DFT results

Ba<sub>4</sub>SbBr<sub>5</sub> (space group C2/m); DFT-PBEsol; elastic Debye temperature: 129.5 K
Cs3Tl2GaO6 (space group C2/m); DFT (r2SCAN); elastic Debye temperature: 250.4 K
Pb4SnTe5 (space group I4/mmm); DFT-PBEsol; elastic Debye temperature: 192.4 K
Ca-Pd-Pt-Al compound Ca<sub>2</sub>PdPt<sub>5</sub>Al<sub>4</sub> (space group Cmmm); DFT (r2SCAN); elastic Debye temperature: 346.6 K
Hf-Zn-Al compound HfZn<sub>3</sub>Al<sub>3</sub> (space group R-3m); hybrid DFT (HSE06); elastic Debye temperature: 381.0 K
Sc-Pd-Ga compound ScPd<sub>6</sub>Ga<sub>2</sub> (space group C2/m); DFT-PBEsol; elastic Debye temperature: 239.3 K
In<sub>5</sub>N<sub>2</sub>P<sub>3</sub> (space group Cm); DFT-PBEsol; elastic Debye temperature: 309.1 K
Cu-Ni-Al compound CuNiAl<sub>12</sub> (space group R-3); PET-OMat-S (machine-learned potential); elastic Debye temperature: 382.4 K
RbHI<sub>2</sub> (space group I4/mcm); DFT-PBEsol; elastic Debye temperature: 115.3 K
Pt2AuAg8 (space group C2/m); DFT-PBEsol; elastic Debye temperature: 231.7 K
Cd4ZnS4Te (space group I-4m2); DFT-PBEsol; elastic Debye temperature: 214.8 K
Rb2PdI6 (space group I4/m); DFT-PBEsol (remark: doubtful: it relaxed to a cell whose proportions differ from the given one's by over 8%); elastic Debye temperature: 81.77 K
zirconia (space group Pbcn); DFT (r2SCAN); elastic Debye temperature: 487.6 K
LaPdAuIn (space group R3m); DFT-PBEsol; elastic Debye temperature: 193.8 K
Ta-Pt-Pd compound TaPt<sub>2</sub>Pd (space group Pmmn); DFT-PBEsol; elastic Debye temperature: 318.2 K
Au2Cu13 (space group P-1); DFT-PBEsol; elastic Debye temperature: 302.4 K
calcium silver zinc fluoride CaAg<sub>2</sub>ZnF<sub>8</sub> (space group C2/m); DFT-PBEsol; elastic Debye temperature: 277.9 K
Al3Ga3PAs5 (space group R3); PET-OMat-S (machine-learned potential); elastic Debye temperature: 361.6 K
Sc3Pd2PtSn3 (space group P-6); PET-OMAD-S (machine-learned potential); elastic Debye temperature: 297.1 K
ordered W<sub>2.5</sub>Mo<sub>0.5</sub>Ni (space group P-4m2); DFT-PBEsol; elastic Debye temperature: 389.3 K
ordered In<sub>0.8</sub>Al<sub>0.2</sub>P<sub>0.6</sub>Sb<sub>0.4</sub> (space group I-4m2); DFT-PBEsol; elastic Debye temperature: 263.7 K
Zr-Mn-Zn compound ZrMnZn<sub>4</sub> (space group F-43m); DFT (r2SCAN); elastic Debye temperature: 386.6 K
manganese beryllium selenide MnBeSe<sub>2</sub> (space group P-4m2); DFT-PBEsol; elastic Debye temperature: 279.0 K
Al<sub>3</sub>N<sub>2</sub>P (space group Cmc2<sub>1</sub>); DFT-PBEsol; elastic Debye temperature: 727.0 K
ZnCd<sub>2</sub>SeTe<sub>2</sub> (space group I-4m2); optB88-vdW; elastic Debye temperature: 174.7 K
Ta-W compound Ta<sub>3</sub>W (space group P4/mmm); hybrid DFT (HSE06); elastic Debye temperature: 261.2 K
Sc<sub>6</sub>Ge<sub>2</sub>PTe<sub>3</sub> (space group C2/m); DFT-PBEsol; elastic Debye temperature: 358.4 K
magnesium lead sulfide MgPb<sub>7</sub>S<sub>8</sub> (space group C2/m); PET-OMAD-S (machine-learned potential); elastic Debye temperature: 215.6 K
Ti-Nb-Ga compound TiNb<sub>3</sub>Ga<sub>2</sub> (space group Cmmm); DFT-PBEsol; elastic Debye temperature: 361.0 K
SrPtGa (space group P-6m2); DFT-PBEsol; elastic Debye temperature: 178.7 K
Ru-Ag-Ir compound RuAg<sub>6</sub>Ir<sub>2</sub> (space group Immm); SevenNet-l3i5 (machine-learned potential); elastic Debye temperature: 180.3 K
Al<sub>2</sub>TeSe<sub>4</sub> (space group I4/m); DFT-PBEsol; elastic Debye temperature: 241.6 K